First-principles data

Compound & Symmetry & Case & Method & Work function [eV] \\
\hline
Li$_4$Cu$_2$AgAl & R-3m & (11-20) facet, 10.6 Å slab & PBEsol & 3.38 \\